First-principles data

According to PBE, AuAg₂In [Fm3̄m] (at 3 GPa) has a mean atomic volume of 18.4 Å^3/atom.